First-principles data

Formula	Symmetry	Functional	Remark	Energy of mixing from Al2Si4O11 and Al2Sn4O11 in the P-1 structure [meV/atom]
Al2SnSi3O11	P1, #1	SevenNet-0+D3(BJ) (machine-learned potential)	doubtful: the cell and its end members may not have kept one structure	62.08